{"formula": "Ti3CN2", "sg": "Immm", "case": "(001) surface, 4.5 Å film", "xc": "WC", "density of electronic states g(E) within roughly 0.2 eV on either side of the Fermi level [states/eV per atom]": 0.321}